compound  system  functional  remark  ⁷¹Ga quadrupolar coupling constant C_Q [MHz]
amorphous InGaZnO₄ quenched at 270 K/ps  Ga atom (bonded to 4 O; 2.81 Å from the defect) at interstitial H (charge +1; as a hydroxyl; nearest metals Zn at 2.3 Å, Zn at 2.4 Å, Ga at 2.5 Å, Ga at 2.8 Å and In at 3.2 Å)  HSE06 on r2SCAN geometries  such values missed their lab check; a learned potential made the glass; the sign means little, as η is near 1  -12.3